Calculated properties

CuAl4 (I4/m), (001) surface, 3.9 Å film by DFT (PBE) (remark: doubtful: it includes the strain energy of another functional's geometry) -> surface energy per unit area 0.97 J/m²
CoAg (P-6m2), (11-20) surface, 6.7 Å film by DFT-LDA (remark: doubtful: it includes the strain energy of another functional's geometry) -> surface energy per unit area 1.70 J/m²
layered hexagonal AlN (P63/mmc), (10-10)-oriented surface, 8.6 Å thick film by r2SCAN meta-GGA -> surface energy per unit area 2.08 J/m²
Nb2CSb MAX phase, (11-20)-oriented surface, 6.6 Å thick film by PET-OMAD-S (machine-learned potential) -> surface energy per unit area 2.03 J/m²
Sc2Ni2In (P4/mbm), (100)-oriented surface, 3.5 Å thick film by PET-OMat-S (machine-learned potential) -> surface energy per unit area 1.37 J/m²
ZrSi2 (Cmcm), (001) surface, 7.4 Å film by DFT (PBE) -> surface energy per unit area 1.51 J/m²
Ta4InTe4Se4 (F-43m), (001)-oriented surface, 5.6 Å thick film by DFT (PBEsol) (remark: doubtful: it includes the strain energy of another functional's geometry) -> surface energy per unit area 0.44 J/m²
InGaAlSb3 (P3m1), (11-20)-oriented surface, 6.6 Å thick film by PET-MAD-S 1.6 (machine-learned potential) -> surface energy per unit area 0.56 J/m²
FeB-type YNi, (010)-oriented surface, 6.1 Å thick film by CHGNet 0.3.0 (machine-learned potential) -> surface energy per unit area 0.89 J/m²
LiTaO3 (Cmcm), (010)-oriented surface, 3.8 Å thick film by PET-OMat-S (machine-learned potential) -> surface energy per unit area 2.81 J/m²
fluorite CdF2 (Fm-3m), (110)-oriented surface, 7.5 Å thick film by optB86b-vdW (remark: doubtful: it includes the strain energy of another functional's geometry) -> surface energy per unit area 0.68 J/m²
WCrSi4 (C2/m), (100) surface, 3.8 Å film by SevenNet-l3i5 (machine-learned potential) -> surface energy per unit area 1.20 J/m²
full-Heusler VMn2Si, (110)-oriented surface, 7.9 Å thick film by CHGNet 0.3.0 (machine-learned potential) -> surface energy per unit area 1.39 J/m²
FeCo3 (Pmmm), (110) surface, 8.0 Å film by LDA (VWN) (remark: doubtful: it includes the strain energy of another functional's geometry) -> surface energy per unit area 2.75 J/m²
TaNbC2 (P4/mmm), (110) surface, 8.9 Å film by PET-OMat-S (machine-learned potential) -> surface energy per unit area 1.14 J/m²
delta-AuSn (P63/mmc), (10-10) surface, 15.3 Å film by DFT (PBEsol) (remark: doubtful: it includes the strain energy of another functional's geometry) -> surface energy per unit area 0.65 J/m²
wurtzite GaAs (P63mc), (11-20)-oriented surface, 10.0 Å thick film by PBE+D3 (remark: doubtful: it includes the strain energy of another functional's geometry) -> surface energy per unit area 0.69 J/m²; vs experimental value: GaAs (zinc-blende, F-43m): surface energy = 0.86 J/m² ((110) face)
cubic BAs (F-43m), (110) surface, 10.1 Å film by DFT (PBE) -> surface energy per unit area 1.46 J/m²
AgReO4 (I41/a), (001)-oriented surface, 5.8 Å thick film by DFT (PBEsol) (remark: doubtful: it includes the strain energy of another functional's geometry) -> surface energy per unit area 0.31 J/m²
CSi2 (P3m1), (11-20)-oriented surface, 9.6 Å thick film by DFT-LDA (remark: doubtful: it includes the strain energy of another functional's geometry) -> surface energy per unit area 1.58 J/m²
ZrPtSi2 (Pmn21), (100) surface, 6.1 Å film by MACE-MPA-0 (machine-learned potential) -> surface energy per unit area 1.22 J/m²
akimotoite (MgSiO3) (R-3), (11-20) surface, 4.8 Å film by DFT (PBE) -> surface energy per unit area 1.18 J/m²
MnZnOTe (P3m1), (11-20)-oriented surface, 7.8 Å thick film by DFT (PBE) -> surface energy per unit area -0.23 J/m²
MoP (P-6m2), (11-20) surface, 8.1 Å film by PET-MAD-S 1.6 (machine-learned potential) -> surface energy per unit area 2.57 J/m²
InGaNAs (P3m1), (11-20) surface, 3.7 Å film by DFT (PBE) -> surface energy per unit area -0.13 J/m²
CaHCl (P63/mmc), (11-20)-oriented surface, 5.8 Å thick film by PW91 (remark: doubtful: it includes the strain energy of another functional's geometry) -> surface energy per unit area 0.62 J/m²
rock-salt SnSe (Fm-3m), (001) surface, 6.0 Å film by WC (remark: doubtful: it includes the strain energy of another functional's geometry) -> surface energy per unit area 0.16 J/m²
TaNb2C3 (P-3m1), (10-10) surface, 8.2 Å film by PET-OMAD-S (machine-learned potential) -> surface energy per unit area 3.46 J/m²
MgZnO2 (P3m1), (11-20)-oriented surface, 4.9 Å thick film by DFT (PBE) (remark: doubtful: it includes the strain energy of another functional's geometry) -> surface energy per unit area 1.36 J/m²
NbSn2 (Fddd), (010)-oriented surface, 4.9 Å thick film by r2SCAN meta-GGA (remark: doubtful: it includes the strain energy of another functional's geometry) -> surface energy per unit area 1.07 J/m²
CaCdF4 (C2/m), (100)-oriented surface, 18.7 Å thick film by DFT (PBEsol) -> surface energy per unit area 0.40 J/m²
TiW4 (C2/m), (100)-oriented surface, 12.8 Å thick film by DFT (PBE) (remark: doubtful: it includes the strain energy of another functional's geometry) -> surface energy per unit area 3.41 J/m²